Computed values

DFT-r2SCAN gives the (111) surface of K2Ti2O5 [C2/m] an E_surf of 0.55 J m-2.